{"formula": "wurtzite Si₀.₅Ge₀.₅", "sg": "P6₃mc, hexagonal", "case": "(101̄0) surface, 6.8 Å slab, dangling bonds saturated with H", "xc": "DFT-PBEsol", "E_vac − E_CBM [eV]": 3.36}
{"formula": "Zr₂CN", "sg": "P4/mmm, tetragonal", "case": "neutral vacant nitrogen site (Va_N) (site 2 of 2), 48-atom supercell", "xc": "DFT-PBE", "average outward relaxation of the first-neighbor shell around the defect [Å]": 0.070, "greatest distance moved by any host atom [Å]": 0.083}
{"formula": "HfSSe", "case": "neutral Se-on-S antisite in a sheet, 36-atom cell", "xc": "DFT-PBE", "out-of-plane distance between the outermost atoms [Å]": 3.248, "average outward relaxation of the first-neighbor shell around the defect [Å]": 0.015, "greatest distance moved by any host atom [Å]": 0.024}
{"formula": "C54 TiSi₂", "sg": "Fddd, orthorhombic", "case": "(100) surface, 3.6 Å thick film", "xc": "DFT (LDA)", "density of states within about 0.2 eV of the Fermi energy [states/eV per atom]": 0.733}
{"formula": "ZrMo₂O₈", "sg": "P3̄m1, trigonal", "case": "two-dimensional (2D) nanosheet, 1L", "xc": "PET-MAD-S 1.6+D3(BJ) (machine-learned potential)", "cleaving energy [J m⁻²]": 0.50}
{"formula": "Pt₃SSe₅", "sg": "Cm, monoclinic", "case": "substitutional arsenic on the selenium site (As_Se) (site 5 of 5), 1 in every 15 substituted", "xc": "rev-vdW-DF2", "density of states within about 0.4 eV of the Fermi energy [states/eV per atom]": 0.255}
{"formula": "CoPdNi", "sg": "P3̄m1, trigonal", "case": "substitutional zinc on the cobalt site (Zn_Co), 25% Zn substitution", "xc": "DFT (LDA)", "density of states within about 0.4 eV of the Fermi energy [states/eV per atom]": 1.239, "DOS spin polarization near EF [%]": -56.29, "net spin magnetic moment per cell [μ_B]": 8.289, "largest local magnetic moment (spin contribution) [μ_B]": 1.781}
{"formula": "Ta₂Nb₂V₂C₅N", "sg": "Pm, monoclinic", "xc": "DFT-PBEsol", "formation energy [eV per atom]": -0.24}
{"formula": "GaAl₆P₅As₂", "sg": "R3m, rhombohedral", "case": "substitutional silicon on the arsenic site (Si_As) (next to 4 Al), 1 in every 6 substituted", "xc": "DFT-PBE", "lattice parameter along the a axis [Å]": 3.929, "c-axis lattice parameter [Å]": 67.89, "⟨d⟩ from the doped site to its 4 NNs [Å]": 2.435, "per-atom volume change ΔV/V0 [%]": 0.049}
{"formula": "ordered ZnSe₀.₂₅Te₀.₁₂₅S₀.₆₂₅", "sg": "Pm, monoclinic", "xc": "PET-MAD-S 1.6 (machine-learned potential)", "formation energy [eV per atom]": -0.90}
{"formula": "4H-SiC", "case": "neutral vacant carbon site (Va_C) (site 1 of 2), 32-atom supercell", "xc": "HSE06@PBE", "calculated maximum bandgap in the neighbourhood of the Fermi energy [eV]": 1.402, "calculated E_gap (HOMO-LUMO) [eV]": 0.312, "measured": "undoped SiC (4H, P63mc): band gap 3.26 eV (below 5 K)"}
{"formula": "chalcopyrite LiInTe₂", "case": "(110) surface, 11.5 Å thick film", "xc": "HSE06@PBE", "E_vac − E_CBM [eV]": 3.73}
{"formula": "fcc Cu", "xc": "BLYP", "density of states within about 0.2 eV of the Fermi energy [states/eV per atom]": 0.286, "Fermi velocity averaged over the Fermi surface [10⁵ m/s]": 11.41}
{"formula": "ordered NbAs₁.₅P₀.₅", "sg": "Cm, monoclinic", "case": "(010) surface, 5.0 Å thick film", "xc": "PET-OMAD-S (machine-learned potential)", "surface energy γ [J m⁻²]": 1.71}
{"formula": "lautite (CuAsS)", "sg": "Pnma, orthorhombic", "case": "substitutional antimony on the arsenic site (Sb_As), 1 in every 8 substituted", "xc": "r2SCAN+D3(BJ)", "density of states within about 0.4 eV of the Fermi energy [states/eV per atom]": 0.076}
{"formula": "MoN", "sg": "P63/mmc", "case": "(11-20) surface, 5.7 Å film", "xc": "vdW-DF-cx", "WF [eV]": 4.13, "measured": "MoN (phase not stated): work function 5.33 eV (capacitor top electrode material)"}
{"formula": "Ge3Si3N8", "sg": "Pm", "case": "C substituting for N (site 6 of 8), 1 in 16", "xc": "PBE0@PBE", "calculated E_gap (HOMO-LUMO) [eV]": 2.659, "net spin magnetic moment per cell [μ_B]": 1, "largest local magnetic moment (spin contribution) [μ_B]": 0.227}
{"formula": "TaVO5", "sg": "P21/m", "case": "(010) surface, 5.6 Å film", "xc": "DFT (r2SCAN)", "surface energy γ [J m⁻²]": 0.62}
{"formula": "WSiC₂", "sg": "R3m, rhombohedral", "case": "(112̄0) surface, 6.2 Å thick film", "xc": "DFT-PBE", "remark": "doubtful: the gap is so narrow that the bands may be crossed or inverted", "calculated E_gap [eV]": 0.09}
{"formula": "CoV₂Se₄", "sg": "C2/m, monoclinic", "case": "(010) surface, 5.0 Å thick film", "xc": "DFT-PBEsol", "density of states within about 0.2 eV of the Fermi energy [states/eV per atom]": 0.578, "DOS spin polarization near EF [%]": -19.06, "largest local magnetic moment (spin contribution) [μ_B]": 0.910}
{"formula": "InGa3AlP5", "sg": "R3m", "xc": "DFT-PBEsol", "calculated E_gap [eV]": 1.17}
{"formula": "RuCoGa₂", "sg": "P4/mmm, tetragonal", "case": "(110) surface, 6.2 Å thick film", "xc": "DFT-PBE", "WF [eV]": 4.79}
{"formula": "ordered WGe₀.₇₅Si₁.₂₅", "sg": "Amm2, orthorhombic", "case": "neutral vacant tungsten site (Va_W) (next to 1 Ge and 9 Si), 24-atom supercell, elemental reference states", "xc": "BLYP", "remark": "doubtful: it includes the strain energy of another functional's geometry", "formation enthalpy [eV]": 2.03}
{"formula": "ordered Zn₀.₅Hg₀.₅B₂CSi", "sg": "Pm, monoclinic", "xc": "DFT-PBEsol", "remark": "doubtful: the cell and its end members may not have kept one structure", "ΔH_mix relative to HgB₂CSi (Pmn21) and ZnB₂CSi (Pmn21) [meV atom⁻¹]": -0.271}